Simulation summary

Compound  Symmetry  Case  Method  Remark  Result
BaCl2  -  (10-10) film, about 14 Å thick, with Br for the outermost Cl  HSE06@PBE  -  conduction band minimum below the vacuum level 2.08 eV
WSSe  -  2D sheet  PBE  -  cell parameter a 3.252 Å; thickness between the outermost atoms 3.250 Å
TaAs2(100)  C2/m  4.1 Å film  r2SCAN  -  theoretical bandgap energy 0.00 eV
Al3PAs2  P3m1  neutral aluminum monovacancy (next to 4 As), 24-atom cell, from the pure elements  revPBE+D3(BJ)  doubtful  energy of formation 3.72 eV